Calculated properties

## aluminium thiophosphate (AlPS4) (space group #12), V_S[0] defect (3-fold site), 48-atom simulation cell
rVV10 results
theoretical max. energy gap near EF: 1.603 eV
theoretical energy gap between occupied and unoccupied states: 1.603 eV

## tantalum vanadium oxide TaVO5 (space group #62), Zn_V defect, substituted fraction x = 1/4
DFT-HSE06 results
remark: doubtful
theoretical max. energy gap near EF: 1.071 eV

## MgCd3S3Se (space group Pm)
DFT-HSE06 results
theoretical max. energy gap near EF: 2.232 eV
theoretical energy gap between occupied and unoccupied states: 2.232 eV

## K2VCl3F (space group #71)
r²SCAN+D3(BJ)-ATM results
remark: not the ground state
theoretical max. energy gap near EF: 1.285 eV
theoretical energy gap between occupied and unoccupied states: 1.285 eV

## PbBiPO5 (space group #2), Ge_P defect, substituted fraction x = 1/6
DFT-r2SCAN results
theoretical max. energy gap near EF: 3.129 eV
theoretical energy gap between occupied and unoccupied states: 0.374 eV

## Cu2ZnSnS4 (space group I-42m)
AK13 results
remark: doubtful
theoretical max. energy gap near EF: 1.222 eV

## double perovskite barium indium tantalate, Sc_Ba defect, substituted fraction x = 1/8
GW (G₀W₀@r²SCAN) results
theoretical max. energy gap near EF: 4.133 eV

## thallium cadmium tin chloride Tl2CdSnCl6 (space group #146), Cu_Sn defect, substituted fraction x = 1/4
DFT-HSE06 results
remark: doubtful: a missing or small moment may come from starting with too little spin, or none
theoretical max. energy gap near EF: 2.778 eV
theoretical energy gap between occupied and unoccupied states: 0.000 eV